Task: estimate the PBEsol result for MoZnAl2 (space group I4/mmm, No. 139).
Answer: E_form -0.26 eV atom⁻¹

Task: estimate the PET-OMAD-S (machine-learned potential) result for TaTi3Mo4 (space group Pmm2, No. 25).
Answer: E_form 0.00 eV atom⁻¹